First-principles data

HSE06 ΔSCF on r2SCAN+rVV10 geometries predicts that an S atom (in SH; bonded to H, and to Zn of the surface; accepting 2 H bonds from O, donating an H bond to O) of reacted H2S (split into SH (on Zn) and H (on O)) on amorphous InGaZnO₄ with a surface OH density of 6.9 nm⁻² (coverage 0.86 × 10¹⁴ cm⁻²) (remark: its lab check passed, but had no case like this; one small patch, and a learned potential made the glass; the surface is metastable, as it has a lower form; other products may be lower) has a S 2p3/2 binding energy (referenced to the vacuum level of the adsorbate-free surface, calibrated to one measured line) of 166.58 eV.
DFT-r2SCAN gives a C dopant on an O site paired with a C dopant on an O site in monoclinic zirconium(IV) oxide (net charge +2, at the O lattice position having 3 Zr atoms 2.05 to 2.16 Å away) (remark: such values missed their lab check) an initial-state O 1s core-level shift (ΔBE) from pristine bulk for one atom in the shell 3.2 Å from the defect center, ranked 2nd of the shell's 3 site classes by decreasing value of 0.54 eV, an oxygen 1s initial-state core-level shift (CLS) in binding energy with respect to the pristine crystal, for the one atom with the highest value among 3 inequivalent types 3.2 Å from the center of the defect of 0.76 eV, an initial-state ΔBE(O 1s) vs. defect-free crystal (single atom at r = 3.6 Å from defect center) of 0.48 eV, an initial-state ΔBE(O 1s) vs. defect-free crystal (single atom at r = 3.9 Å from defect center) of 0.73 eV and an initial-state ΔBE(O 1s) vs. defect-free crystal (single atom at r = 4.0 Å from defect center) of 0.58 eV.
DFT-r2SCAN gives a Zn atom (bonded to 4 O; 3.43 Å from the defect) at an O vacancy holding two H (charge +2; as one H on metal and a hydroxyl; the missing O was bonded to 1 Ga and 2 Zn; nearest metals Ga at 1.8 Å, Zn at 1.9 Å, Zn at 2.9 Å, Ga at 3.3 Å and Zn at 3.4 Å) in In-Ga-Zn oxide (amorphous, 1:1:4 metal atomic ratio) (remark: not checked against measurements; a learned potential made the glass; without the cell's charged background, about 0.2 eV higher per unit of positive charge; with the core hole its sign may differ) a Zn 1s XPS binding energy shift (initial-state approximation) referenced to the mean of all Zn sites in the defect-free film of 0.51 eV and a change in the atom's initial-state Zn 1s binding energy on introducing the defect of -0.01 eV.
DFT-r2SCAN predicts that Ru in P63/mmc (under a constant hydrostatic tension of 2 GPa, in shear on (0001) along [1-100], other stresses relaxed, stress and strain counted from the hydrostatic state) has a shear force per unit deformed area at 1.4% shear strain of 2.72 GPa, a shear force per unit deformed area at 3.5% shear strain of 6.72 GPa, a shear force per unit deformed area at 7% shear strain of 12.7 GPa, a shear force per unit deformed area at 10.5% shear strain of 16.5 GPa, a shear force per unit deformed area at 12.2% shear strain of 17.4 GPa and a shear force per unit deformed area at 14% shear strain of 17.2 GPa.
PBE0-D3(BJ)//ωB97X-D3(BJ) gives the CI⁺ + Cl + 2e⁻ channel in electron ionization of gaseous CClI a thermodynamic threshold energy at 0 K of 12.17 eV.
r2SCAN molecular dynamics predicts that one impact of a neutral 15 eV Ar atom on monoclinic-phase HfO₂(1̄11) without adsorbates (incident along the normal, aimed at a point 0.1 Å from the middle of the widest gap between the top atoms, on a line that passes 0.30 Å from O 2.0 Å below the top and 1.78 Å from Hf 1.5 Å below the top, slab at 0 K, depths below the host's highest atom, negative above it) (remark: one trajectory, not a mean) has a projectile depth at 50.9 fs of 0.61 Å, a projectile depth at 69.4 fs of 0.13 Å, a projectile depth at 82 fs of -0.52 Å, a projectile depth at 93.4 fs of -1.17 Å, a projectile depth at 104.3 fs of -1.82 Å and a projectile depth at 115.1 fs of -2.47 Å.
ωB97X-D3(BJ) predicts that gaseous NbH(CH3)3Cl has a dipole moment of 1.28 D.
ωB97X-D3(BJ) predicts that the gas-phase oxidative addition Pt(acac)2 + SiH4 → PtH(SiH3)(acac)2 (acac: acetylacetonate) has an entropy of reaction at 298 K and 1 bar of -118.4 J/(mol K) and a vibrational zero-point term in ΔrH of 7.0 kJ mol⁻¹.
PBE0-D3(BJ) predicts that the gas-phase reaction GePh4 → GePh3 + Ph (remark: not checked against measurements) has a BDE at 298 K of 363.3 kJ mol⁻¹ and a reaction entropy at 298 K and 1 bar of 201 J/(mol K).
ωB97M-V/SMD//B3LYP-D4 gives the second transition state in the aqueous cleavage of the Si-Si bond of SiH(SiH3)2-SiH3 (a cluster model of silicon) by F⁻ with NH4⁺ (3 further explicit waters, etchant at 1 mol/L, its parts already together, associative path; at this point: Si-O forms and Si-Si breaks) an IAO atomic charge at the Si centre of 0.68 e, a leaving-silicon IAO charge of -0.27 e and a Wiberg bond index of the forming Si–O bond of 0.04.
optB88-vdW//rev-vdW-DF2 predicts that the elementary step acacH* → acac* + H* on the (110) surface of molybdenum (Hacac: acetylacetone (enol), acac: acetylacetonate) (remark: not checked against measurements) has a ΔE_rxn (species adsorbed separately) of -1.36 eV.
DD-PBE0 predicts that one F atom replacing one O atom in amorphous In-Zn oxide (In:Zn atomic ratio 1:1) (on the site of a host O formerly bound to In (2.10 Å), In (2.14 Å), In (2.17 Å) and In (2.18 Å)) (remark: a learned potential made the glass; not checked against measurements; one site in one model) has a transition level (1+/1-) below Ec of -0.95 eV.